First-principles data

compound  symmetry  system  experiment  method  remark  result
O$_8$TiV$_3$  Pm, #6  -  -  HSE  -  computed gap between filled and empty levels 2.255 eV; largest spin moment on one atom 1.045 μB
HgNaSe  C2/m, #12  (010) facet, film 8.0 angstroms in thickness  -  HSE12  -  computed smallest direct gap 2.909 eV
In3GaS4Te2  Cm  neutral In vacancy (site 3 of 3), 30-atom cell  -  mBEEF  doubtful: a missing or small moment may come from starting with too little spin, or none  density of states within about 0.4 eV of the Fermi level 0.157 states/eV per atom
Al$_6$Ni$_5$Ru  Cmmm, #65  (010) facet, film 12.3 angstroms in thickness  -  GGA-PBEsol  -  work function 4.85 eV
Al$_4$Ga$_3$MgSr$_2$  C222, #21  substitutional lithium on the gallium site (5-fold site), on 1 of 9 sublattice sites  -  HSE  -  substitution energy 0.81 eV
Ni$_3$Se$_4$Te$_2$  C2/m, #12  (010) facet, film 7.3 angstroms in thickness  -  DFT-LDA  -  work function 5.13 eV
Y4CS3  I4/mmm  (100) surface, 8.1 Å film  -  HSE  doubtful: it includes the strain energy of another functional's geometry  surface energy 0.64 J/m²
Hf$_3$S$_8$Ti  R-3m, #166  -  -  DFT-LDA  -  hole mass (harmonic mean over directions) 0.298 m_e
Sc4Rh2Ga  R-3m  Zn substituting for Ga, 1 in 4  -  optB86b-vdW  doubtful: it includes the strain energy of another functional's geometry  substitution energy 0.56 eV
AsN$_3$O$_2$Si$_4$  P1, #1  -  -  B3LYP  -  computed band gap 4.87 eV
U2PN2(10-11) slab  P-3m1  5.8 Å film  -  optPBE-vdW  -  magnetic moment 0.55 μB per atom
LaO2  C2/m  (010) surface, 4.1 Å film  -  r²SCAN  -  ionization energy 4.29 eV
trinickel aluminide (Ni$_3$Al)  Pmmn, #59  (100) facet, film 4.0 angstroms in thickness  -  HSE12s  -  density of states within about 0.2 eV of the Fermi level 0.398 states/eV per atom
TaNbW6  Imm2  (010) surface, 4.5 Å film  -  r²SCAN  -  surface energy 3.24 J/m²
AlAuC$_2$V$_4$  P-6m2, #187  neutral gold-on-aluminum antisite, 32-atom supercell  -  HSE  -  density of states within about 0.4 eV of the Fermi level 0.406 states/eV per atom
HfS$_6$VZr  P312, #149  -  -  GGA-PBEsol  -  magnetic moment 0.11 μB per atom
Cu$_2$GeLa$_2$Sn  P-6m2, #187  substitutional gallium on the germanium site, on 1 of 4 sublattice sites  -  r²SCAN  -  density of states within about 0.4 eV of the Fermi level 0.442 states/eV per atom
AlInN$_6$Sc$_4$  P2/m, #10  substitutional cadmium on the aluminum site, on 1 of 4 sublattice sites  -  GGA-PBEsol  -  substitution energy 4.24 eV
AlB2-type zirconium diboride  -  (10-11) facet, film 8.6 angstroms in thickness  ZrB2 (P6/mmm): work function 3.67 eV (extrapolated to 0 K; increases linearly with temperature, thermionic emission)  r²SCAN  -  work function 4.17 eV
Ag$_2$SSe$_2$Sn  Cmc2$_1$, #36  (010) facet, film 10.9 angstroms in thickness  -  DFT-LDA  -  electron affinity 5.06 eV
C$_3$Hf$_5$Sn$_2$  P-1, #2  -  -  WC  -  density of states within about 0.4 eV of the Fermi level 0.273 states/eV per atom
Cd$_2$HgMg$_2$Te$_6$Zn  Cm, #8  -  -  HSE  -  mean distance from Mg to its 4 nearest neighbours 2.798 Å; mean distance from Zn to its 4 nearest neighbours 2.702 Å
Ag2TeI6  P-31m  -  -  PET-OMat-S+D3(BJ) (machine-learned potential)  without LO-TO splitting  highest zone-center phonon 150 cm⁻¹
Ca$_2$CdSb$_2$  Pnma, #62  (010) facet, film 9.2 angstroms in thickness  -  HSE  -  ionization energy 4.26 eV